First-principles data

a-SiO2 with an OH site density of 4.1 sites/nm², reaction [C2H3O2]* + Mo(MeCp)(CO)2(NO) → [C2H3O2]Mo(MeCp)(CO)(NO)* + CO (Mo(MeCp)(CO)2(NO) = dicarbonyl(methylcyclopentadienyl)(nitrosyl)molybdenum) at a full inhibitor layer of acetic acid (bound by AcOH + OH* → C2H3O2* + H2O; 3.4 per nm²), less one molecule per cell,, 1.45 nm² periodic slab model; optB88-vdW//r²SCAN+rVV10 (remark: not checked against measurements; from a constrained structure, not a true saddle; one patch of a glass that a learned potential made; the slab has a lower form); transition-state energy (relative to the separated reactants): 0.59 eV; activation barrier (from the adsorbed state): 1.53 eV
a-HfO2 with an OH site density of 6.7 sites/nm², reaction [C8H17S]* + Hf(NMe2)4 → NMe2* + [C8H17S]Hf(NMe2)3 (Hf(NMe2)4 = tetrakis(dimethylamido)hafnium) at a full inhibitor layer of 1-octanethiol (bound by OctSH + OH* → C8H17S* + H2O; 4.2 per nm²), less one molecule per cell,, at a gas pressure of 10 Pa, in a 1.19 nm² simulation cell; transition-state theory on r²SCAN+rVV10 (remark: not checked against measurements; from a constrained structure, not a true saddle; one patch of a glass that a learned potential made; the products lie above the transition state; the separated products may be too high; with estimated vibrations); log10 of the net rate per site in s⁻¹, ignoring competing reactions (150 °C): -8.4; log10 of the net rate per site in s⁻¹, ignoring competing reactions (250 °C): -8.2; log10 of the net rate per site in s⁻¹, ignoring competing reactions (350 °C): -8.2
clean (110) facet of W, MoOF4 adsorbed on a full inhibitor layer of butanethiol (bound by BuSH → C4H9S* + ½ H2; 6.1 per nm²), at a gas pressure of 10 Pa, in a 1.48 nm² simulation cell; transition-state theory on r²SCAN+rVV10 (remark: not checked against measurements; the adsorbed precursor is ionized, so this holds only at about one per cell; with estimated vibrations); log10 of the equilibrium fractional coverage by the intact molecule, ignoring reactions (400 °C): -3.3
bare TiN(100), Mo(CO)6 adsorbed on a full inhibitor layer of acetic acid (bound by AcOH → C2H3O2* + ½ H2; 5.6 per nm²), less one molecule per cell,, 1.78 nm² cell; transition-state theory on rev-vdW-DF2//r²SCAN+rVV10 (remark: not checked against measurements; with estimated vibrations); log10 of the rate constant of molecular desorption in s⁻¹ (150 °C): 11.8
bare Cu(111), reaction HfCp2Me2 → Hf(C5H5)2Me* + Me* (HfCp2Me2 = bis(cyclopentadienyl)dimethylhafnium) at a full inhibitor layer of butanethiol (bound by BuSH → C4H9S* + ½ H2; 6.1 per nm²), less one molecule per cell,, 1.48 nm² cell, gas at 10 Pa; transition-state theory on optB88-vdW//r²SCAN+rVV10 (remark: not checked against measurements; from a constrained structure, not a true saddle; with estimated vibrations); log10 of the rate constant of the reaction from the adsorbed state in s⁻¹ (250 °C): -26.3